First-principles data

At the DFT-PBEsol level, Rb2CaHgF6 (Fm-3m, No. 225) shows an E_f of -2.71 eV atom⁻¹.

At the SCAN+rVV10 level, MgTiFe4 (F-43m, No. 216) (remark: doubtful: it includes the strain energy of another functional's geometry) shows an E_f of -0.10 eV atom⁻¹.

At the DFT-PBEsol level, SbGaO2S (P4mm, No. 99) shows an E_f of -1.25 eV atom⁻¹.

According to SCAN, Mo3ReSe4Te4 (Pm, No. 6) (remark: doubtful: it includes the strain energy of another functional's geometry) has an E_f of -0.32 eV atom⁻¹.

At the MACE-MPA-0 (machine-learned potential) level, Cu5Sn (C2/m) shows an E_f of 0.01 eV atom⁻¹.

According to mBEEF, Zr3Ga3Al2 (Pmmm) has an E_f of -0.58 eV atom⁻¹.

At the DFT (LDA) level, C10H18Br2Sb4Te2Sn (P-1) (remark: doubtful: it includes the strain energy of another functional's geometry) shows an E_f of 0.15 eV atom⁻¹.

At the DFT-r2SCAN level, Sc4IrCu2Zn (R-3m, No. 166) shows an E_f of -0.56 eV atom⁻¹.